DFT results

| Formula | Case | Method | Remark | Result |
|---|---|---|---|---|
| reaction Ti(CH3)Cl3(g) + Al(CH3)3(g) → TiAl(s) + 1/2 C2H6(g) + 3 CH3Cl(g) | - | rev-vdW-DF2 | this method missed its lab check, putting depositions too far uphill | ΔE_rxn (electronic) 2.99 eV; thermodynamic driving force as ΔG of reaction at 200 °C, each gas at 1 bar 2.61 eV; thermodynamic driving force as ΔG of reaction at 300 °C, each gas at 1 bar 2.51 eV; thermodynamic driving force as ΔG of reaction at 400 °C, each gas at 1 bar 2.42 eV |
| interstitial H at the Σ5 (310)[001] symmetric tilt grain boundary in CsCl-type RhAl | one solute atom per 0.84 nm² | GGA-PBEsol | not checked against measurements | Rice-Wang change in cleavage work per impurity atom (negative when embrittling), impurity at its minimum-energy site on either cleaved surface -0.65 eV |
| α-cristobalite SiO2(101) with 4.9 single silanols per nm² | band of the C-H stretch of CH bonded to two C and Hf (8 modes per cell) at the reacting site after the step O-H* + Hf(MeCp)2Me(OMe) → O-Hf(MeCp)2(OMe)* + CH4, 1.6 nm² cell | r2SCAN+rVV10 | not checked against measurements; the product may have lower forms | out-of-plane IR intensity per cell 5.6 km/mol |
| Σ99 (557)[1-10] symmetric tilt grain boundary in rock-salt TiN | - | GGA-PBEsol | not checked against measurements | grain boundary energy 2.440 J m⁻² |
| a-In-Ga-O (cation ratio In:Ga = 3:1) | O atom (bonded to 4 In at 2.17 to 2.31 Å), defect-free, quenched sample 2 | r2SCAN with semicore states | such values missed their lab check; a learned potential made the glass; the sign means little, as η is near 1 | ¹⁷O quadrupole coupling C_Q (eQV_zz/h) 2.43 MHz |
| H interstitial in amorphous Ga-Zn-O (Ga:Zn = 1:2) | 156-atom sample no. 5 | DD-PBE0 | a learned potential made the glass; the activation energy is too high, to judge by measurements | percolation barrier for migration, referenced to the deepest site, charge +1 1.45 eV |
| pristine RuAl (110) facet | surface Ru atom (bonded to 6 Al and 4 Ru, and to N of the adsorbate; 0.2 Å above the adsorbate-free surface's top heavy atom) beside intact adsorbed HNEtMe, coverage 1.00 per nm² | r2SCAN ΔSCF on r2SCAN+rVV10 geometries | its lab check passed, but had no case like this | XPS chemical shift of Ru 3d5/2 from the substrate component 0.20 eV; initial-state part of BE(Ru 3d5/2) − BE(substrate Ru 3d5/2) 0.32 eV; relaxation contribution to the Ru 3d5/2 chemical shift with respect to the substrate peak -0.12 eV |
| an isolated pair of neutral Ni and Ta atoms | lowest electronic state found, classical scattering by the repulsive part of the potential, by centre-of-mass energy | scalar-relativistic LDA | not checked against measurements | σ_m at 100 eV 3.91 Å²; σ_m at 300 eV 2.61 Å²; σ_m at 1000 eV 1.55 Å²; σ_m at 3000 eV 0.872 Å² |